Simulation summary

We ran r²SCAN on MgZrO3 in R-3 and found that its volume is 11.6 Å³ per atom.

When interstitial P in Co3Ni in P63/mmc is calculated with r²SCAN, the binding energy of one added P atom is -2.19 eV, the volume that one added P atom takes up is 19.0 Å³ and the change of the cell's net moment with one P atom added is 0.76 μB.

When Ag4Pt7 in R-3m, No. 166 is calculated with r²SCAN, the volume is 15.8 Å³ per atom.

We ran the study of a defect (r²SCAN+rVV10, against HSE06's band edges) on La incorporated on the Sr sublattice (La_Sr) in Bi2Sr4O in I4mm, No. 107 and found that its defect's formation energy in mid-gap, under the growth that favours it is -0.35 eV and its defect's formation energy in mid-gap on its cheapest site, under the growth that favours it is -0.35 eV.

When a NiLa2O4(100) slab in P4_2/ncm, No. 138 is calculated with r²SCAN+U, the ionization potential is 5.20 eV.

We ran RPBE on the (10-11) surface of YAl2Si2 in P-3m1 and found that its adsorption energy of H by RPBE is -0.39 eV.

When Pt in an interstitial position (Pt_i) in α-InCuSe2 is calculated with r²SCAN, against HSE06's band edges, the defect's donor level, below the conduction-band bottom is 0.20 eV and the defect's deepest level, from the nearer band edge is 0.20 eV.

When Bi7RhSi8O28 in P1 is calculated with r²SCAN, the volume is 13.1 Å³ per atom.

When SnPbTe2 in P4/mmm, No. 123 is calculated with HSE, the calculated least direct gap is 0.28 eV.

We ran r²SCAN on a V2Nb(331) slab in Fd-3m, No. 227 and found that its surface energy is 2.83 J/m².

We ran r²SCAN on ZrHf4N4 in C2/m, No. 12 and found that its bulk modulus is 236 GPa.

We ran r²SCAN+rVV10 on ZrIn7Ag8Te8Se8 in C2, No. 5 and found that its shear modulus is 11 GPa and its Young's modulus is 32 GPa.

When a Ni5O8(0001) slab in R-3m, No. 166 is calculated with r²SCAN, the surface energy is 0.96 J/m².

We ran r²SCANh on GaBi3Si6O18 in P3, No. 143 and found that its calculated least direct gap is 4.43 eV, its calculated band gap with spin-orbit coupling is 4.38 eV, its density is 4.99 g/cm³ and its energy above competing phases is 75 meV/atom.

We ran GGA-PBEsol on the (100) surface of B20 NiSi in P213 (no spin) and found that its surface energy is 1.04 J/m².

When an Al2InAs3(101) slab in Cc, No. 9 is calculated with r²SCAN+rVV10, the surface energy is 0.88 J/m².

We ran r²SCAN+rVV10 on a stannite-type ZnCu2SiTe4(001) slab (remark: edges about 0.3 eV deeper on a face of like energy) and found that its semilocal electron affinity is 3.96 eV and its semilocal ionisation energy is 4.46 eV.

We ran r²SCAN on AuAgSe in Cmcm, No. 63 and found that its calculated least direct gap is 0.68 eV.

When weberite-type TaLa3O7 is calculated with r²SCAN, the density is 7.14 g/cm³, the energy above competing phases is -52 meV/atom and the cohesive energy is 7.25 eV/atom.

When Cd2GeTe4 in I-4, No. 82 is calculated with HSE, the calculated least direct gap is 1.28 eV and the calculated band gap with spin-orbit coupling is 0.99 eV.

When HgCuAgGeS4 in I-4, No. 82 is calculated with HSE, the calculated least direct gap is 1.04 eV and the calculated band gap with spin-orbit coupling is 1.02 eV.

We ran r²SCAN+rVV10 on Ca6GaN5 in P63/mcm and found that its volume is 17.1 Å³ per atom.

We ran RPBE on a Pd3S2(10-14) slab in R32, No. 155 and found that its surface energy is 0.32 J/m².

When Ag3Pt7 in Amm2, No. 38 is calculated with r²SCAN, the net moment is 0.00 μB per atom.